Calculated properties

Calculations on the Mg$_\text{Al}$-Hf$_\text{Al}$ complex in aluminium nitride (charge +1, spin 1/2, about Cs symmetry, nucleus: Al with 4 N at 1.87 to 1.91 Å, 1.91 Å from the atom with the most spin) with DFT-HSE06 (remark: the isotropic part lacks core polarization) yield an isotropic ²⁷Al HFCC of -27.1 MHz and a ²⁷Al dipolar hyperfine coupling b (A$_{∥}$ = a$_{iso}$ + 2b) of 1.06 MHz.
With PBEsol on HSE06 geometries, we obtain for the La$_\text{Al}$-C$_\text{Al}$ complex in corundum (aluminum(III) oxide) (charge 0, spin 1/2, about C1 symmetry, nucleus: Al with 6 O at 1.83 to 1.98 Å, 2.67 Å from the atom with the most spin) (remark: the isotropic part lacks core polarization) an isotropic ²⁷Al HFCC of 33.6 MHz and a ²⁷Al dipolar hyperfine coupling b (A$_{∥}$ = a$_{iso}$ + 2b) of 2.30 MHz.